Relaxed structures from a DFT study of EtSH adsorbed on AlN(10-10), with one NH2 on each top Al and one H on each top N

They can include metastable forms and reference structures, such as a clean host or a free molecule. Learned potentials proposed many of the starting structures, and made any amorphous part.

A slab (Al48C2H42N60S), relaxed in r2SCAN+rVV10 with the first 72 atoms held:
153
Lattice="10.556 0 0 -4.6852 8.7729 0 0 0 35" pbc="T T F"
H 1.182 0.505 5
H 3.92 1.971 5
H 6.657 3.428 5
H -1.161 4.895 5
H 1.577 6.352 5
H 4.315 7.818 5
H 2.739 0.37 5.476
H 5.476 1.83 5.475
H 8.215 3.294 5.476
H 0.396 4.754 5.475
H 3.135 6.218 5.476
H 5.872 7.679 5.476
N 1.778 0.233 5.77
N 4.515 1.695 5.77
N 7.253 3.156 5.771
N -0.566 4.62 5.77
N 2.173 6.081 5.771
N 4.91 7.544 5.77
H 8.093 1.277 6.665
H 0.274 2.738 6.665
H 3.012 4.201 6.665
H 5.75 5.662 6.665
H -2.068 7.125 6.665
H 0.67 8.586 6.665
Al 1.391 0.721 7.49
Al 4.128 2.183 7.49
Al 6.866 3.645 7.49
Al -0.952 5.107 7.49
Al 1.786 6.569 7.49
Al 4.524 8.031 7.49
N 8.298 0.921 7.607
N 0.48 2.384 7.607
N 3.218 3.846 7.607
N 5.955 5.308 7.607
N -1.863 6.77 7.607
N 0.875 8.232 7.607
N 3.023 0.95 8.423
N 5.761 2.412 8.423
N -2.057 3.875 8.423
N 0.681 5.337 8.423
N 3.418 6.799 8.423
N -4.4 8.261 8.423
Al 6.633 0.752 8.457
Al 9.371 2.214 8.457
Al 1.553 3.676 8.457
Al 4.29 5.138 8.457
Al 7.028 6.6 8.457
Al -0.79 8.062 8.457
Al 0.003 0.001 10.213
N 6.924 0.212 10.232
Al 2.741 1.463 10.213
N -0.894 1.674 10.232
Al 5.479 2.925 10.213
N 1.843 3.136 10.232
Al -2.339 4.387 10.213
N 4.581 4.598 10.232
Al 0.398 5.849 10.213
N -3.237 6.06 10.232
Al 3.136 7.311 10.213
N -0.499 7.522 10.232
Al 5.278 0.001 11.131
N 1.648 0.213 11.116
Al 8.016 1.463 11.131
N 4.386 1.676 11.116
Al 0.198 2.925 11.131
N 7.124 3.138 11.116
Al 2.936 4.387 11.131
N -0.695 4.6 11.116
Al 5.673 5.849 11.131
N 2.043 6.062 11.116
Al -2.145 7.311 11.131
N 4.781 7.524 11.116
Al 1.369 0.732 12.905
N 8.295 0.945 12.919
Al 4.107 2.194 12.906
N 0.477 2.407 12.919
Al 6.845 3.656 12.906
N 3.215 3.869 12.92
Al -0.974 5.119 12.905
N 5.952 5.33 12.921
Al 1.764 6.58 12.906
N -1.866 6.793 12.92
Al 4.502 8.042 12.905
N 0.872 8.255 12.92
Al 6.649 0.732 13.822
N 3.015 0.943 13.804
Al -1.168 2.194 13.821
N 5.753 2.406 13.807
Al 1.569 3.656 13.822
N -2.065 3.868 13.806
Al 4.307 5.118 13.823
N 0.671 5.329 13.805
Al -3.511 6.58 13.822
N 3.41 6.791 13.804
Al -0.773 8.043 13.822
N -4.408 8.253 13.803
Al 10.542 0.022 15.577
N 6.929 0.22 15.61
Al 2.725 1.484 15.579
N -0.885 1.682 15.608
Al 5.462 2.943 15.583
N 1.852 3.144 15.61
Al 8.201 4.407 15.581
N 4.589 4.604 15.615
Al 0.38 5.871 15.579
N -3.23 6.067 15.614
Al 3.117 7.334 15.577
N -0.493 7.53 15.612
N 1.651 0.191 16.426
N 4.388 1.653 16.432
N 7.129 3.114 16.431
N -0.691 4.577 16.433
N 2.045 6.043 16.424
N 4.783 7.503 16.426
Al 8.04 1.446 16.545
Al 0.22 2.91 16.544
Al 2.951 4.38 16.543
Al 5.69 5.841 16.538
Al -2.125 7.304 16.544
Al 0.614 8.761 16.55
H 1.44 0.554 17.365
H 4.181 2.011 17.373
H 6.941 3.453 17.381
H -0.891 4.926 17.378
H 1.841 6.398 17.368
H 4.568 7.865 17.364
N 8.424 0.945 18.258
N 0.619 2.408 18.255
N 3.323 3.901 18.265
N 6.065 5.373 18.28
N -1.76 6.819 18.274
N 0.991 8.261 18.267
H 9.387 1.076 18.548
H 1.58 2.543 18.55
H 4.265 4.08 18.591
H 7.026 5.577 18.552
H -0.79 6.932 18.557
H 1.949 8.425 18.564
H 7.833 1.253 19.023
H 0.023 2.655 19.032
H 2.699 4.131 19.027
H 5.468 5.739 19.013
H -2.328 7.175 19.033
H 0.398 8.559 19.03
H 6.064 3.526 19.475
H -1.842 4.09 19.72
S 6.152 2.739 20.578
H -1.406 2.724 20.761
C -1.794 3.744 20.755
H -1.089 4.387 21.289
C 7.392 3.793 21.405
H 7.004 4.812 21.437
H 7.431 3.429 22.433

A slab (Al48C2H42N60S), relaxed in r2SCAN+rVV10 with the first 72 atoms held:
153
Lattice="10.556 0 0 -4.6852 8.7729 0 0 0 35" pbc="T T F"
H 1.182 0.505 5
H 3.92 1.971 5
H 6.657 3.428 5
H -1.161 4.895 5
H 1.577 6.352 5
H 4.315 7.818 5
H 2.739 0.37 5.476
H 5.476 1.83 5.475
H 8.215 3.294 5.476
H 0.396 4.754 5.475
H 3.135 6.218 5.476
H 5.872 7.679 5.476
N 1.778 0.233 5.77
N 4.515 1.695 5.77
N 7.253 3.156 5.771
N -0.566 4.62 5.77
N 2.173 6.081 5.771
N 4.91 7.544 5.77
H 8.093 1.277 6.665
H 0.274 2.738 6.665
H 3.012 4.201 6.665
H 5.75 5.662 6.665
H -2.068 7.125 6.665
H 0.67 8.586 6.665
Al 1.391 0.721 7.49
Al 4.128 2.183 7.49
Al 6.866 3.645 7.49
Al -0.952 5.107 7.49
Al 1.786 6.569 7.49
Al 4.524 8.031 7.49
N 8.298 0.921 7.607
N 0.48 2.384 7.607
N 3.218 3.846 7.607
N 5.955 5.308 7.607
N -1.863 6.77 7.607
N 0.875 8.232 7.607
N 3.023 0.95 8.423
N 5.761 2.412 8.423
N -2.057 3.875 8.423
N 0.681 5.337 8.423
N 3.418 6.799 8.423
N -4.4 8.261 8.423
Al 6.633 0.752 8.457
Al 9.371 2.214 8.457
Al 1.553 3.676 8.457
Al 4.29 5.138 8.457
Al 7.028 6.6 8.457
Al -0.79 8.062 8.457
Al 0.003 0.001 10.213
N 6.924 0.212 10.232
Al 2.741 1.463 10.213
N -0.894 1.674 10.232
Al 5.479 2.925 10.213
N 1.843 3.136 10.232
Al -2.339 4.387 10.213
N 4.581 4.598 10.232
Al 0.398 5.849 10.213
N -3.237 6.06 10.232
Al 3.136 7.311 10.213
N -0.499 7.522 10.232
Al 5.278 0.001 11.131
N 1.648 0.213 11.116
Al 8.016 1.463 11.131
N 4.386 1.676 11.116
Al 0.198 2.925 11.131
N 7.124 3.138 11.116
Al 2.936 4.387 11.131
N -0.695 4.6 11.116
Al 5.673 5.849 11.131
N 2.043 6.062 11.116
Al -2.145 7.311 11.131
N 4.781 7.524 11.116
Al 1.369 0.732 12.906
N 8.295 0.944 12.92
Al 4.106 2.193 12.906
N 0.477 2.406 12.92
Al 6.844 3.655 12.905
N 3.215 3.868 12.92
Al -0.973 5.118 12.905
N 5.952 5.331 12.919
Al 1.765 6.581 12.905
N -1.866 6.793 12.919
Al 4.503 8.043 12.906
N 0.872 8.255 12.919
Al 6.65 0.731 13.823
N 3.014 0.943 13.808
Al -1.168 2.193 13.823
N 5.752 2.404 13.804
Al 1.57 3.655 13.821
N -2.065 3.865 13.802
Al 4.307 5.119 13.822
N 0.674 5.328 13.802
Al -3.512 6.581 13.821
N 3.411 6.792 13.805
Al -0.773 8.043 13.821
N -4.408 8.255 13.808
Al 10.543 0.017 15.585
N 6.932 0.219 15.612
Al 2.724 1.482 15.584
N -0.885 1.679 15.615
Al 5.461 2.946 15.579
N 1.851 3.141 15.613
Al 8.197 4.409 15.575
N 4.587 4.604 15.61
Al 0.382 5.871 15.575
N -3.232 6.068 15.608
Al 3.121 7.331 15.582
N -0.489 7.531 15.608
N 1.653 0.188 16.438
N 4.39 1.652 16.433
N 7.126 3.118 16.423
N -0.693 4.58 16.419
N 2.046 6.037 16.427
N 4.785 7.5 16.434
Al 8.033 1.455 16.543
Al 0.213 2.92 16.535
Al 2.956 4.377 16.544
Al 5.694 5.835 16.548
Al -2.119 7.291 16.543
Al 0.615 8.76 16.546
H 1.458 0.513 17.392
H 4.189 2.006 17.376
H 6.919 3.473 17.366
H -0.91 4.943 17.358
H 1.836 6.401 17.366
H 4.583 7.857 17.377
N -1.728 6.775 18.249
N 8.414 0.977 18.267
N 0.576 2.477 18.286
N 3.332 3.884 18.268
N 6.073 5.325 18.263
N 1.014 8.263 18.259
H 4.301 4.01 18.548
H -0.768 6.906 18.548
H 9.363 1.178 18.564
H 1.544 2.648 18.551
H 7.034 5.483 18.554
H 1.972 8.411 18.561
H 7.802 1.238 19.029
H -0.002 2.89 19.009
H 2.763 4.222 19.034
H 5.49 5.645 19.026
H -2.332 7.067 19.011
H 0.41 8.483 19.039
H 3.032 0.814 19.557
H 0.571 0.758 19.652
C 2.725 0.662 20.596
S -3.62 8.674 20.581
H 2.102 2.694 20.977
H -1.299 8.678 21.023
H 3.802 2.377 21.339
C 2.794 1.956 21.384
H 2.53 1.79 22.429

A slab (Al48C2H42N60S), relaxed in r2SCAN+rVV10 with the first 72 atoms held:
153
Lattice="10.556 0 0 -4.6852 8.7729 0 0 0 35" pbc="T T F"
H 1.182 0.505 5
H 3.92 1.971 5
H 6.657 3.428 5
H -1.161 4.895 5
H 1.577 6.352 5
H 4.315 7.818 5
H 2.739 0.37 5.476
H 5.476 1.83 5.475
H 8.215 3.294 5.476
H 0.396 4.754 5.475
H 3.135 6.218 5.476
H 5.872 7.679 5.476
N 1.778 0.233 5.77
N 4.515 1.695 5.77
N 7.253 3.156 5.771
N -0.566 4.62 5.77
N 2.173 6.081 5.771
N 4.91 7.544 5.77
H 8.093 1.277 6.665
H 0.274 2.738 6.665
H 3.012 4.201 6.665
H 5.75 5.662 6.665
H -2.068 7.125 6.665
H 0.67 8.586 6.665
Al 1.391 0.721 7.49
Al 4.128 2.183 7.49
Al 6.866 3.645 7.49
Al -0.952 5.107 7.49
Al 1.786 6.569 7.49
Al 4.524 8.031 7.49
N 8.298 0.921 7.607
N 0.48 2.384 7.607
N 3.218 3.846 7.607
N 5.955 5.308 7.607
N -1.863 6.77 7.607
N 0.875 8.232 7.607
N 3.023 0.95 8.423
N 5.761 2.412 8.423
N -2.057 3.875 8.423
N 0.681 5.337 8.423
N 3.418 6.799 8.423
N -4.4 8.261 8.423
Al 6.633 0.752 8.457
Al 9.371 2.214 8.457
Al 1.553 3.676 8.457
Al 4.29 5.138 8.457
Al 7.028 6.6 8.457
Al -0.79 8.062 8.457
Al 0.003 0.001 10.213
N 6.924 0.212 10.232
Al 2.741 1.463 10.213
N -0.894 1.674 10.232
Al 5.479 2.925 10.213
N 1.843 3.136 10.232
Al -2.339 4.387 10.213
N 4.581 4.598 10.232
Al 0.398 5.849 10.213
N -3.237 6.06 10.232
Al 3.136 7.311 10.213
N -0.499 7.522 10.232
Al 5.278 0.001 11.131
N 1.648 0.213 11.116
Al 8.016 1.463 11.131
N 4.386 1.676 11.116
Al 0.198 2.925 11.131
N 7.124 3.138 11.116
Al 2.936 4.387 11.131
N -0.695 4.6 11.116
Al 5.673 5.849 11.131
N 2.043 6.062 11.116
Al -2.145 7.311 11.131
N 4.781 7.524 11.116
Al 1.37 0.732 12.905
N 8.295 0.944 12.919
Al 4.107 2.194 12.906
N 0.477 2.407 12.919
Al 6.845 3.656 12.906
N 3.214 3.868 12.92
Al -0.973 5.118 12.906
N 5.952 5.331 12.92
Al 1.764 6.58 12.905
N -1.865 6.793 12.92
Al 4.502 8.042 12.905
N 0.871 8.255 12.92
Al 6.649 0.732 13.822
N 3.015 0.943 13.805
Al -1.168 2.195 13.821
N 5.753 2.406 13.806
Al 1.569 3.656 13.823
N -2.065 3.868 13.806
Al 4.306 5.117 13.822
N 0.672 5.329 13.806
Al -3.51 6.58 13.822
N 3.409 6.79 13.803
Al -0.773 8.042 13.823
N -4.407 8.253 13.802
Al 10.542 0.023 15.575
N 6.928 0.219 15.609
Al 2.724 1.484 15.579
N -0.886 1.683 15.608
Al 5.463 2.944 15.582
N 1.852 3.144 15.612
Al 8.2 4.405 15.582
N 4.589 4.604 15.612
Al 0.383 5.87 15.582
N -3.229 6.066 15.613
Al 3.116 7.333 15.577
N -0.492 7.529 15.614
N 1.651 0.189 16.427
N 4.388 1.653 16.429
N 7.129 3.112 16.435
N -0.691 4.577 16.431
N 2.047 6.04 16.43
N 4.781 7.506 16.418
Al 8.04 1.445 16.544
Al 0.22 2.909 16.547
Al 2.956 4.376 16.547
Al 5.688 5.845 16.536
Al -2.126 7.301 16.542
Al 0.613 8.765 16.547
H 1.435 0.558 17.364
H 4.18 2.012 17.371
H 6.932 3.473 17.377
H -0.887 4.911 17.381
H 1.844 6.396 17.373
H 4.572 7.858 17.362
N 8.429 0.923 18.253
N 0.609 2.408 18.258
N 3.346 3.885 18.266
N 6.06 5.381 18.266
N -1.763 6.819 18.283
N 0.991 8.278 18.269
H 9.394 1.07 18.532
H 1.564 2.549 18.568
H 4.302 4.035 18.569
H 7.009 5.584 18.564
H -0.792 6.95 18.557
H 1.953 8.417 18.564
H 7.863 1.261 19.02
H -0.006 2.63 19.032
H 2.739 4.133 19.035
H 5.438 5.666 19.012
H -2.325 7.223 19.023
H 0.398 8.559 19.038
H 6.366 3.008 19.673
H -1.757 4.921 19.651
S -1.54 4.092 20.701
C 6.463 2.9 20.755
H 6.91 1.929 20.977
H 6.844 4.998 21.148
H 5.457 2.915 21.185
C 7.301 4.026 21.332
H 7.403 3.919 22.413
